Q: What does rev-vdW-DF2 give for the reaction CH3CH2I* → CH2CH2I* + H* on Ru(0001) precovered with 2.5 acac per nm² (1.59 nm² cell, acac: acetylacetonate) (remark: the barrier may be too high, as the path starts above the reactants' lowest state)?
A: The carbon-hydrogen distance in the activated complex (bond being broken) is 1.57 Å, the magnitude of the TS imaginary frequency with the slab atoms held fixed is 908 cm⁻¹, the net adsorbate charge at the transition state from Bader analysis is 0.01 e and the ZPE difference between transition state and initial state is -0.15 eV.